With LAK, we obtain for a 2D form of ScSbSe3 (under an in-plane biaxial strain of +1.6%) a theoretical electronic band gap of 1.52 eV.
With BLYP, we obtain for chalcopyrite copper aluminum telluride (+1.5% biaxial strain parallel to (001)) a theoretical electronic band gap of 1.23 eV. As measured, unstrained CuAlTe2 (I-42d) has a band gap of 2.06 eV (approximate).